tetragonal Rb2ClF [P4/mmm]
functional: PBEsol
remark: doubtful: the cell and its end members may not have kept one structure
enthalpy of mixing ΔH_mix from the Fm-3m end members RbF and RbCl: 95.81 meV per atom